- Zn and Hf co-doped wurtzite AlN (16.7% and 16.7% of cation sites, respectively), zero stress, single Al₃₂Zn₈Hf₈N₄₈ SQS, lowest-energy unconstrained switching path found, 48 f.u. reversed: r2SCAN meta-GGA (remark: not checked against measurements) transition-state energy for polarization switching, relative to the initial polar state 69.9 meV per formula unit
- wurtzite GaN with Ca on 12.5% of the cation sites and compensating vacancies on 4.17% of the N sites, stress-free, one quasi-random Ga42Ca6N46 cell, uniform polarization reversal through the layered hexagonal structure: r2SCAN meta-GGA (remark: not checked against measurements) transition-state energy for polarization switching, relative to the initial polar state 341.7 meV per formula unit, ΔE(reversed − initial), same dopant site occupancy -6.3 meV per formula unit, P_s along c (ΔP/2) 113.0 μC/cm2
- wurtzite-structure GaN with 8.33% of its cation sites occupied by La, film orientation (0001), 0% biaxial strain, single quasi-random Ga₄₄La₄N₄₈ supercell, lowest unconstrained path located for switching 48 formula units: r2SCAN meta-GGA (remark: not checked against measurements) transition-state energy for polarization switching, relative to the initial polar state 82.0 meV per formula unit
- cerium-doped HfO₂ in the polar Pca2_1 phase, Ce on 6.25% of cation sites, (111) thin film, in-plane biaxial strain +1%, one Hf₃₀Ce₂O₆₄ quasirandom supercell, homogeneous ferroelectric switching along the Pbcm path in which O²⁻ penetrates the cation planes: GGA-PBEsol (remark: not checked against measurements) transition-state energy for polarization switching, relative to the initial polar state 172.9 meV per formula unit, ΔE(reversed − initial), same dopant site occupancy -3.0 meV per formula unit, P_s along c (ΔP/2) 70.6 μC/cm2
- Pca2₁ HfO₂ with 3.12% Mg on cation sites, compensated by vacancies on 1.56% of O sites, (001) film, +1% biaxial strain, Hf₃₁MgO₆₃ SQS cell, homogeneous polarization switching with polar and spacer layers interchanged: r²SCAN+rVV10 (remark: not checked against measurements) transition-state energy for polarization switching, relative to the initial polar state 41.9 meV per formula unit, ΔE(reversed − initial), same dopant site occupancy 14.0 meV per formula unit, P_s along c (ΔP/2) 47.8 μC/cm2
- wurtzite-structure AlN with 16.7% of its cation sites occupied by In, film orientation (0001), 0% biaxial strain, single quasi-random Al₄₀In₈N₄₈ supercell, lowest unconstrained path located for switching 48 formula units: DFT-LDA (remark: not checked against measurements) transition-state energy for polarization switching, relative to the initial polar state 104.0 meV per formula unit
- wurtzite AlN with Mg on 12.5% of the cation sites and Ti on 12.5% of the cation sites, stress-free, one quasi-random Al36Mg6Ti6N48 cell, uniform polarization reversal through the layered hexagonal structure: DFT-LDA (remark: not checked against measurements) transition-state energy for polarization switching, relative to the initial polar state 79.1 meV per formula unit, ΔE(reversed − initial), same dopant site occupancy -3.6 meV per formula unit, P_s along c (ΔP/2) 126.5 μC/cm2
- polar orthorhombic (Pca21) Hf0.5Zr0.5O2 with Ca on 9.38% of the cation sites and compensating vacancies on 4.69% of the O sites, stress-free, one quasi-random Zr15Hf14Ca3O61 cell, uniform polarization reversal with the polar and spacer layers swapping roles: r²SCAN+rVV10 (remark: not checked against measurements; a more distorted form of the stress-free polar phase is lower; includes an atom's hop to another site) transition-state energy for polarization switching, relative to the initial polar state 7.5 meV per formula unit, ΔE(reversed − initial), same dopant site occupancy -4.2 meV per formula unit, P_s along c (ΔP/2) 36.5 μC/cm2
- Pca2₁ ZrO₂ with 3.12% Co on cation sites, compensated by vacancies on 1.56% of O sites, fully relaxed at zero stress, one Zr₃₁CoO₆₃ special quasirandom structure, uniform switching path that exchanges the polar and spacer layers: HSE06 on r²SCAN+rVV10 geometries (remark: not checked against measurements) transition-state energy for polarization switching, relative to the initial polar state 40.3 meV per formula unit
- wurtzite-structure AlN with 16.7% of its cation sites occupied by B, zero stress, single Al₄₀B₈N₄₈ SQS, lowest-energy unconstrained switching path found, 48 f.u. reversed: HSE06 on r²SCAN+rVV10 geometries (remark: not checked against measurements) transition-state energy for polarization switching, relative to the initial polar state 77.7 meV per formula unit
- wurtzite-structure AlN with 16.7% of its cation sites occupied by B, (0001) film, -3% biaxial strain, Al₄₀B₈N₄₈ SQS cell, homogeneous polarization switching via the h-BN-like structure: r²SCAN+rVV10 (remark: not checked against measurements) transition-state energy for polarization switching, relative to the initial polar state 479.0 meV per formula unit, ΔE(reversed − initial), same dopant site occupancy 2.0 meV per formula unit
- polar orthorhombic (Pca21) ZrO2 with Si on 6.25% of the cation sites, (111) film at -2% biaxial strain, one quasi-random Zr30Si2O64 cell, lowest unconstrained path found for polarization reversal in 32 formula units: HSE06 on r²SCAN+rVV10 geometries (remark: not checked against measurements; the polar phase is strongly distorted; may be too low) transition-state energy for polarization switching, relative to the initial polar state 73.9 meV per formula unit
- wurtzite GaN with Er on 33.3% of the cation sites, stress-free, one quasi-random Ga32Er16N48 cell, uniform polarization reversal through the layered hexagonal structure: GGA-PBEsol (remark: not checked against measurements) transition-state energy for polarization switching, relative to the initial polar state 227.2 meV per formula unit, ΔE(reversed − initial), same dopant site occupancy 1.1 meV per formula unit, P_s along c (ΔP/2) 108.6 μC/cm2
- polar orthorhombic (Pca21) HfO2, (011) film at +1% biaxial strain, uniform polarization reversal with the polar and spacer layers swapping roles: GGA-PBEsol (remark: not checked against measurements) transition-state energy for polarization switching, relative to the initial polar state 84.2 meV per formula unit, P_s along c (ΔP/2) 52.0 μC/cm2
- wurtzite-structure GaN with 8.33% of its cation sites occupied by Sc, film orientation (0001), +1% biaxial strain, single quasi-random Ga₄₄Sc₄N₄₈ supercell, lowest unconstrained path located for switching 48 formula units: r2SCAN meta-GGA (remark: not checked against measurements) transition-state energy for polarization switching, relative to the initial polar state 101.7 meV per formula unit
- polar orthorhombic Hf₀.₅Zr₀.₅O₂ (space group Pca2₁), film orientation (001), +3% biaxial strain, single quasi-random Hf₁₆Zr₁₆O₆₄ supercell, lowest unconstrained path located for switching 32 formula units: r2SCAN meta-GGA (remark: not checked against measurements; the path passes a structure below both polar states; its saddle is one of uniform reversal) transition-state energy for polarization switching, relative to the initial polar state 1.9 meV per formula unit